We ran PBEsol on HSE06 geometries on Ca substituting for Sn in rutile tin(IV) oxide [P42/mnm, no. 136] (charge +1, spin 3/2, about Cs symmetry, nucleus: Sn with 6 O at 1.97 to 2.14 Å, 2.14 Å from the atom with the most spin) (remark: the ground state is unsure; not a gapped ground state in this method; the isotropic part lacks core polarization) and found that its ¹¹⁹Sn isotropic hyperfine parameter is 59.3 MHz and its anisotropic ¹¹⁹Sn hyperfine coupling constant b (A∥ = a + 2b) is 1.21 MHz.